* (Mg, Ge)-codoped w-GaN with Mg on 16.7% and Ge on 16.7% of cation sites, zero pressure, one Ga<sub>32</sub>Mg<sub>8</sub>Ge<sub>8</sub>N<sub>48</sub> SQS: r²SCAN+rVV10 (remark: this method missed its lab check) ε∞ (E ⊥ c) 5.30, high-frequency relative permittivity ε<sub>∞</sub> along c 5.47